Simulation summary

When a neutral aluminum-on-yttrium antisite in Y2Ni4AlSi3 in P-4m2 (30-atom cell, from the pure elements) is calculated with r2SCAN, the ΔEf is 3.4 eV. When a neutral vacant oxygen site (site 4 of 7) in Al2GeSiO7 in Cc (44-atom cell, from the pure elements) is calculated with r2SCAN, the ΔEf is 5.1 eV. When a neutral vacant indium site (5-fold site) in SrMg2In6 in Immm (36-atom cell, from the pure elements) is calculated with HSE06 (remark: doubtful: it includes the strain energy of another functional's geometry), the ΔEf is 0.7 eV. When a neutral Mg-on-In antisite in MgIr2In in Fm-3m (32-atom cell, from the pure elements) is calculated with r2SCAN+SOC (remark: doubtful), the ΔEf is 0.0 eV. We ran SevenNet-0+D3(BJ) (machine-learned potential) on a neutral vacant cadmium site in defect chalcopyrite cadmium aluminum sulfide in I-4 (35-atom cell, from the pure elements) and found that its ΔEf is 3.2 eV. When a neutral vacant rhodium site in a sheet of Nb2RhS6 (45-atom cell, from the pure elements) is calculated with r2SCAN, the ΔEf is 3.2 eV. We ran HSE06 on a neutral technetium-on-chlorine antisite in TcF2Cl2 in Cmmm (30-atom cell, from the pure elements) (remark: doubtful: it includes the strain energy of another functional's geometry) and found that its ΔEf is 3.5 eV. When a neutral vacant aluminum site (site 2 of 4) in Al6As5Sb in Pmm2 (48-atom cell, from the pure elements) is calculated with r2SCAN+rVV10, the ΔEf is 4.6 eV. We ran PET-OMat-S (machine-learned potential) on a neutral vacant selenium site (next to 1 Mg, 3 Pb and 2 Sn) in MgPb2SnSe4 in P-1 (32-atom cell, from the pure elements) and found that its ΔEf is 2.2 eV. When neutral interstitial carbon in Ca6Ag16N in Im-3m (46-atom cell, from the pure elements) is calculated with r2SCAN+D4, the ΔEf is 0.9 eV. We ran PBEsol on a neutral vacant gallium site (site 2 of 2) in Mg3Ga2SnO8 in Cm (28-atom cell, from the pure elements) and found that its ΔEf is 9.2 eV. We ran WC on neutral interstitial nitrogen in Ta3Ni in Pm-3n (32-atom cell, Ni-rich) (remark: doubtful: it includes the strain energy of another functional's geometry) and found that its ΔEf is -1.3 eV.